monoclinic Au4AgPd (C2/m, monoclinic); r²SCAN; formation energy: -0.07 eV per atom
TlAgCo2Cl6 (C2/c); r2SCAN+U+rVV10; formation energy: -0.95 eV per atom
Li2GaBS4 (I-4); r²SCAN; formation energy: -1.04 eV per atom
tetragonal Al2Ir2CoTi2Mg (P-4m2, tetragonal); r²SCAN; formation energy: -0.78 eV per atom
orthorhombic Au2CaF8 (Pnnm, orthorhombic); r²SCAN; formation energy: -2.05 eV per atom
monoclinic MgCa3Li2Si2N6 (C2/m, monoclinic); r²SCAN; formation energy: -1.23 eV per atom
Gd2GeI2 (P-3m1); r2SCAN+rVV10; formation energy: -1.39 eV per atom
rhombohedral Fe6CN (R-3, rhombohedral); r²SCAN; formation energy: 0.09 eV per atom
triclinic Ag5PtPd4 (P-1, triclinic); r²SCAN; formation energy: -0.06 eV per atom
Sc(SeH)Se (Pmn21); r2SCAN+rVV10; formation energy: -1.22 eV per atom
tetragonal MnTcNaAs2 (I-4m2, tetragonal); r²SCAN; formation energy: -0.40 eV per atom
CaYRh4Ge4 (P4/mmm); r²SCAN; formation energy: -0.91 eV per atom
trigonal NiBiAgF6 (P-31c, trigonal); r2SCAN+U; formation energy: -2.11 eV per atom
tetragonal Al2InSc2 (P4/mbm, tetragonal); r²SCAN; formation energy: -0.43 eV per atom
cubic Ir7Co (Fm-3m, cubic); r²SCAN; formation energy: 0.00 eV per atom
monoclinic Rb4P2Se9 (C2/c, monoclinic); r2SCAN+rVV10; formation energy: -0.80 eV per atom
orthorhombic AlBaRbTe3 (Cmcm, orthorhombic); r2SCAN+rVV10; formation energy: -1.27 eV per atom
monoclinic Ga3Cr2V4N3 (C2/c, monoclinic); r²SCAN; formation energy: -0.73 eV per atom
Ca2RuGa2 (Immm); r²SCAN; formation energy: -0.41 eV per atom
monoclinic Sn2AlAu5 (C2/m, monoclinic); r²SCAN; formation energy: -0.08 eV per atom
tetragonal Pt5Pd2Co (I4/mmm, tetragonal); r²SCAN; formation energy: -0.10 eV per atom
SrPd2GaSn (P4/nmm); r²SCAN; formation energy: -0.74 eV per atom
orthorhombic PbNaRb2Br5 (Cmc21, orthorhombic); r2SCAN+rVV10; formation energy: -1.62 eV per atom
orthorhombic BiMg5 (Pmmn, orthorhombic); r²SCAN; formation energy: -0.05 eV per atom